Computed values

| crystal | functional | remark | forward barrier E_a,fwd, referenced to the adsorbed reactant [eV] |
|---|---|---|---|
| the reaction MoN(CO)2* → MoN(CO)* + CO* on Mo(110) | rev-vdW-DF2 | this method missed its lab check | 0.34 |